Holes in tetragonal PdB2O4 [I-42d] was studied in r²SCAN+SOC (remark: The undoped crystal's own electrons and holes change the coefficient by 10 μV/K or more up to 10¹⁹ per cm³ at 900 K, and the second set's often at heavier doping and lower temperature too. Those values hang on the gap, and on giving electrons and holes the same relaxation time. r2SCAN usually makes a gap too narrow. HSE06 gives these bands a gap of 2.92 eV), where its peak relaxation-time-normalized power factor at 300 K equals 6.6 ×10¹⁰ W/(m K² s), its peak relaxation-time-normalized power factor at 600 K equals 7.2 ×10¹⁰ W/(m K² s) and its peak relaxation-time-normalized power factor at 900 K equals 7.2 ×10¹⁰ W/(m K² s).